DFT results

crystal & space group & system & functional & result \\
\hline
Ca$_{2}$PF & Pmmn & (001) in-plane biaxial strain of +3%, no out-of-plane cell relaxation & DFT (r2SCAN) & E(ε) − E(0) 16.31 meV per atom; average in-plane stress (tensile positive) 3.834 GPa \\
zinc-blende Si$_{0.5}$Ge$_{0.5}$ & - & +0.75% axial strain in the [110] direction & DFT (r2SCAN) & E(ε) − E(0) 0.587 meV per atom; uniaxial stress (+ tensile, − compressive) 1.174 GPa \\
Ba$_{2}$LaNbO$_{6}$ & I4/m & +1.6% strain along the [100] axis, no transverse cell relaxation & DFT (PBEsol) & E(ε) − E(0) 2.227 meV per atom; uniaxial stress (+ tensile, − compressive) 2.779 GPa \\
Be$_{3}$Zn$_{2}$SeTe$_{4}$ & R3m & -1.5% axial strain in the [11$\bar{2}$0] direction & DFT (r2SCAN) & E(ε) − E(0) 1.564 meV per atom; uniaxial stress (+ tensile, − compressive) -1.420 GPa \\
BaSr2CaSe4 & P2/m & -1% uniaxial strain along [100] & DFT (r2SCAN) & E(ε) − E(0) 0.607 meV per atom; uniaxial stress (+ tensile, − compressive) -0.619 GPa \\
CoMo$_{3}$ & Immm & +1% axial strain in the [001] direction & SevenNet-l3i5 (machine-learned potential) & E(ε) − E(0) 0.540 meV per atom; uniaxial stress (+ tensile, − compressive) 1.171 GPa \\
ordered Ga$_{0.25}$Al$_{0.75}$N & P3m1 & +1.5% axial strain in the [0001] direction & DFT (r2SCAN) & E(ε) − E(0) 2.657 meV per atom; uniaxial stress (+ tensile, − compressive) 5.418 GPa \\
TiSiO4 & I-4 & -1% biaxial strain in the (001) plane & SevenNet-0 (machine-learned potential) & E(ε) − E(0) 0.350 meV per atom; average in-plane stress (tensile positive) -0.364 GPa \\